First-principles data

We ran DFT-r2SCAN on the (332) face of tetragonal Co2B (dicobalt boride) (space group No. 140) and found that its surface formation energy is 2.77 J/m².

We ran r2SCAN+rVV10 on orthorhombic Hf4O (space group No. 64) and found that its D_calc is 13.42 g/cm³, its E_compound − E_competing phases is 5 meV atom⁻¹, its E_coh is 7.13 eV atom⁻¹ and its density of states at the Fermi level is 0.43 per eV per atom.